* reduced-density amorphous InGaZnO₄ (ρ = 4.75 g cm⁻³), O atom (neighbours Ga at 1.83 Å (which has 4 O), Ga at 1.84 Å (4 O), Zn at 2.03 Å (4 O)), defect-free, quenched sample 2, 1 eV broadening, energy scale calibrated to ZnO's measured peak: r2SCAN with a full core hole (remark: not checked against measurements; a learned potential made the glass) absorption cross-section at the only O K-edge peak 1.33 Mb